First-principles data

At the MACE-MPA-0 (machine-learned potential) level, Te_{Mg} in cubic MgO2 (1/16 substitution) shows a substitution energy of 3.8 eV.